famatinite-type Cu$_{3}$SbSe$_{4}$, In dopant on a Sb site (InSb), 1 in 4
functional: HSE06
density of states within about 0.4 eV of the Fermi level: 0.268 states/eV per atom

NaAlF4 in Cmcm, (110) surface, 10.6 Å film
functional: HSEsol
computed band gap: 8.33 eV

Nb$_{3}$MoRu$_{2}$, (010) slab, about 13 Å thick ({110} on the underlying cubic axes), with Ni for the outermost Ru
functional: PBEsol
mean distance to the nearest neighbour: 2.634 Å
height between the outermost atoms: 11.01 Å
distance from a replaced site to the nearest atom of the rest of the film: 2.518 Å

A15 Mo$_{3}$Ir, Zn dopant on an Ir site (ZnIr), 1 in 8
functional: HSE06
remark: doubtful: it includes the strain energy of another functional's geometry
substitution energy: 0.42 eV